First-principles data

TiN(111), with a full layer of O in the places of the next N, and H on one O in three, reaction O-H* + Zr(NMe2)4 → O-Zr(NMe2)3* + HNMe2 (Zr(NMe2)4 = tetrakis(dimethylamido)zirconium), 0.93 nm² cell by rev-vdW-DF2//r2SCAN+rVV10 (remark: r2SCAN+rVV10 missed its lab check on barriers; from a constrained structure, not a true saddle) → apparent activation energy relative to the separated reactants -1.46 eV
Ru(0001) (clean surface), reaction SiH3(NiPr2) → SiH2(NiPr2)* + H* (SiH3(NiPr2) = (diisopropylamino)silane) at a full inhibitor layer of aniline (bound by aniline → C6H6N* + ½ H2; 1.9 per nm²), 1.57 nm² supercell by rev-vdW-DF2//r2SCAN+rVV10 (remark: not checked against measurements) → apparent activation energy relative to the separated reactants -2.83 eV, reaction energy with the products still adsorbed, referenced to the separated reactants -2.98 eV
OH-terminated amorphous SiO₂ (4.1 OH nm⁻²), reaction RuCpEt(CO)2 → Ru(C5H5)Et(CO)* + CO (RuCpEt(CO)2 = dicarbonyl(cyclopentadienyl)(ethyl)ruthenium) at a full inhibitor layer of (dimethylamino)trimethylsilane (bound by SiMe3(NMe2) + H* → SiC3H9* + C2H7N; 2.8 per nm²), 1.45 nm² supercell by optB88-vdW//r2SCAN+rVV10 (remark: not checked against measurements; from a constrained structure, not a true saddle; one patch of a glass that a learned potential made; the slab has a lower form) → apparent activation energy relative to the separated reactants 3.90 eV, activation barrier relative to the adsorbed state 4.73 eV, ΔETS, inhibited minus uninhibited surface, each at its best site 2.87 eV
bare W(110), reaction MoCl5 → MoCl4* + Cl* at a full inhibitor layer of pyrrole (bound by pyrrole → C4H4N* + ½ H2; 4.7 per nm²), less one molecule per cell,, 1.48 nm² cell by rev-vdW-DF2//r2SCAN+rVV10 (remark: not checked against measurements; from a constrained structure, not a true saddle) → apparent activation energy relative to the separated reactants -1.85 eV, ΔETS, inhibited minus uninhibited surface, each at its best site 4.29 eV